{"formula": "Ba₁₂Al₁₄O₃₃", "sg": "I-4", "xc": "the study of doping limits (r2SCAN, against HSE06's band edges)", "lowest Fermi level attainable by p-type doping, referenced to the VBM [eV]": 1.17}
{"formula": "Mg₃HgTe₄", "sg": "P-43m", "xc": "the study of doping limits (r2SCAN+rVV10, against HSE06's band edges)", "lowest Fermi level attainable by p-type doping, referenced to the VBM [eV]": 0.36, "depth of the n-type pinning level below the bottom of the conduction band [eV]": 0.03}
{"formula": "ZrO2", "sg": "P42/nmc", "xc": "the study of doping limits (r2SCAN, against HSE06's band edges)", "lowest Fermi level attainable by p-type doping, referenced to the VBM [eV]": 1.96}
{"formula": "Pt₄SeS₃", "sg": "P-4m2", "xc": "the study of doping limits (r2SCAN+rVV10, against HSE06's band edges)", "lowest Fermi level attainable by p-type doping, referenced to the VBM [eV]": -0.57, "depth of the n-type pinning level below the bottom of the conduction band [eV]": -0.06}
{"formula": "Ag2MgSiTe4", "sg": "I-4", "xc": "the study of doping limits (r2SCAN+rVV10, against HSE06's band edges)", "lowest Fermi level attainable by p-type doping, referenced to the VBM [eV]": 0.27, "depth of the n-type pinning level below the bottom of the conduction band [eV]": 0.93}
{"formula": "Mg₂HgSe₃", "sg": "Cmc2₁", "xc": "the study of doping limits (r2SCAN, against HSE06's band edges)", "lowest Fermi level attainable by p-type doping, referenced to the VBM [eV]": 0.37, "depth of the n-type pinning level below the bottom of the conduction band [eV]": -0.06, "minimum of the electron and hole doping limits [eV]": -0.06}
{"formula": "YCuSe₂", "sg": "P2₁/c", "xc": "the study of doping limits (r2SCAN, against HSE06's band edges)", "lowest Fermi level attainable by p-type doping, referenced to the VBM [eV]": -0.07, "depth of the n-type pinning level below the bottom of the conduction band [eV]": 1.01, "minimum of the electron and hole doping limits [eV]": -0.07}
{"formula": "Ga₃O₃N", "sg": "Imm2", "xc": "the study of doping limits (r2SCAN+rVV10, against HSE06's band edges)", "lowest Fermi level attainable by p-type doping, referenced to the VBM [eV]": 2.59, "depth of the n-type pinning level below the bottom of the conduction band [eV]": -0.15}
{"formula": "ScSbS₃", "sg": "Pnma", "xc": "the study of doping limits (r2SCAN+rVV10, against HSE06's band edges)", "lowest Fermi level attainable by p-type doping, referenced to the VBM [eV]": 0.55, "depth of the n-type pinning level below the bottom of the conduction band [eV]": 0.37, "minimum of the electron and hole doping limits [eV]": 0.37}
{"formula": "NbSbO₄", "sg": "P-1", "xc": "the study of doping limits (r2SCAN, against HSE06's band edges)", "lowest Fermi level attainable by p-type doping, referenced to the VBM [eV]": 1.03}
{"formula": "Mg₃SeS₂", "sg": "P-3m1", "xc": "the study of doping limits (r2SCAN+rVV10, against HSE06's band edges)", "lowest Fermi level attainable by p-type doping, referenced to the VBM [eV]": -0.21, "depth of the n-type pinning level below the bottom of the conduction band [eV]": 0.01}
{"formula": "BaSiP₂", "sg": "I-42d", "xc": "the study of doping limits (r2SCAN, against HSE06's band edges)", "lowest Fermi level attainable by p-type doping, referenced to the VBM [eV]": -0.42, "depth of the n-type pinning level below the bottom of the conduction band [eV]": 0.08}
{"formula": "CdBeTe2", "sg": "I-42d", "xc": "the study of doping limits (r2SCAN+rVV10, against HSE06's band edges)", "lowest Fermi level attainable by p-type doping, referenced to the VBM [eV]": -0.61, "depth of the n-type pinning level below the bottom of the conduction band [eV]": 0.876}
{"formula": "Mg₄TeSe₃", "sg": "P-43m", "xc": "the study of doping limits (r2SCAN+rVV10, against HSE06's band edges)", "lowest Fermi level attainable by p-type doping, referenced to the VBM [eV]": 0.55, "depth of the n-type pinning level below the bottom of the conduction band [eV]": -0.88}
{"formula": "La₂O₂(O₂)", "sg": "C2/m", "xc": "the study of doping limits (r2SCAN, against HSE06's band edges)", "lowest Fermi level attainable by p-type doping, referenced to the VBM [eV]": 0.52}
{"formula": "BaCu₂GeTe₄", "sg": "Ama2", "xc": "the study of doping limits (r2SCAN+rVV10, against HSE06's band edges)", "lowest Fermi level attainable by p-type doping, referenced to the VBM [eV]": 0.26, "depth of the n-type pinning level below the bottom of the conduction band [eV]": -0.19}
{"formula": "Zn3As2", "sg": "P42/nmc", "xc": "the study of doping limits (r2SCAN+rVV10, against HSE06's band edges)", "lowest Fermi level attainable by p-type doping, referenced to the VBM [eV]": -0.33, "depth of the n-type pinning level below the bottom of the conduction band [eV]": 0.13}
{"formula": "MgCd₄Te₅", "sg": "I-4", "xc": "the study of doping limits (r2SCAN+rVV10, against HSE06's band edges)", "lowest Fermi level attainable by p-type doping, referenced to the VBM [eV]": 0.00, "depth of the n-type pinning level below the bottom of the conduction band [eV]": -0.09}
{"formula": "Ga₄SnSb₂Se", "sg": "I-4", "xc": "the study of doping limits (r2SCAN, against HSE06's band edges)", "lowest Fermi level attainable by p-type doping, referenced to the VBM [eV]": 0.23, "depth of the n-type pinning level below the bottom of the conduction band [eV]": 0.307}
{"formula": "MgZnS2", "sg": "Pna21", "xc": "the study of doping limits (r2SCAN+rVV10, against HSE06's band edges)", "lowest Fermi level attainable by p-type doping, referenced to the VBM [eV]": 0.09, "depth of the n-type pinning level below the bottom of the conduction band [eV]": 0.36, "larger of the doping-limit offsets EC − E_lim(n) and E_lim(p) − EV [eV]": 0.36}
{"formula": "Mg2SeS", "sg": "R-3m", "xc": "the study of doping limits (r2SCAN, against HSE06's band edges)", "lowest Fermi level attainable by p-type doping, referenced to the VBM [eV]": -0.09, "depth of the n-type pinning level below the bottom of the conduction band [eV]": -0.078}
{"formula": "wurtzite ZnO", "sg": "P63mc", "xc": "the study of doping limits (r2SCAN, against HSE06's band edges)", "lowest Fermi level attainable by p-type doping, referenced to the VBM [eV]": -0.02, "depth of the n-type pinning level below the bottom of the conduction band [eV]": -1.90}
{"formula": "scheelite scandium vanadate", "xc": "the study of doping limits (r2SCAN, against HSE06's band edges)", "lowest Fermi level attainable by p-type doping, referenced to the VBM [eV]": 1.54, "depth of the n-type pinning level below the bottom of the conduction band [eV]": 0.21}
{"formula": "CsCuO", "sg": "I4/mmm", "xc": "the study of doping limits (r2SCAN, against HSE06's band edges)", "lowest Fermi level attainable by p-type doping, referenced to the VBM [eV]": -0.73, "depth of the n-type pinning level below the bottom of the conduction band [eV]": -0.17}